Computed values

* gaseous Ti(SH), name: (sulfanyl)titanium: r²SCAN-D4//ωB97X-D3(BJ) (remark: not checked against measurements) adiabatic ionization energy 6.81 eV, vertical electron affinity 0.80 eV, adiabatic electron affinity 0.81 eV, anion vertical detachment energy 0.87 eV
* amorphous indium gallium zinc oxide with an atomic ratio of In:Ga:Zn = 10:1:1, O atom (neighbours Ga at 1.88 Å (which has 4 O), In at 2.14 Å (5 O), In at 2.40 Å (6 O)), sample 4, generated by quenching, no defect introduced: LAK ΔSCF on r²SCAN geometries (remark: not checked against measurements; a learned potential made the glass) core-level O 1s binding-energy shift (relative to its element's mean in the defect-free film) 0.16 eV
* AlSb, substitutional Y impurity at the Al site: DD-RSH-CAM (remark: this charge state isn't settled) distance from the Y atom to its nearest neighbour, Sb (charge +2) 3.00 Å, displacement of the Y atom from the lattice site (charge +2) 1.21 Å, distance from the Y atom to its nearest neighbour, Sb (charge +1) 2.93 Å, displacement of the Y atom from the lattice site (charge +1) 0.81 Å, distance from the Y atom to its nearest neighbour, Sb (charge 0) 2.91 Å, displacement of the Y atom from the lattice site (charge 0) 1.96 Å
* Cl-transfer step from adsorbed SiCl2 to the Ni(111) surface, SiCl2* → SiCl* + Cl*: optB88-vdW//rev-vdW-DF2 (remark: the same calculation in rev-vdW-DF2 missed its lab check) activation barrier from the adsorbed reactant 0.14 eV, energy of the transition state relative to the gas-phase reactant -2.66 eV